Calculated properties

According to ωB97M-V with measured sublimation enthalpies, the reaction MoO2Br2(g) + 2 NH3(g) → Mo(s) + N2(g) + 2 HBr(g) + 2 H2O(g) (remark: this method missed its lab check) has a reaction enthalpy ΔH at T = 298 K of 0.04 eV.

At the r²SCAN on HSE06 geometries level, the P_Al defect in α-aluminum(III) oxide (charge -3, spin 1/2, about C1 symmetry, nucleus: O with 4 Al at 1.79 to 2.02 Å, 2.78 Å from the atom with the most spin) (remark: this charge is never the stable one) shows a ¹⁷O quadrupole coupling constant of 2.58 MHz and an atomic spin population (Voronoi partitioning) of 0.036 electrons.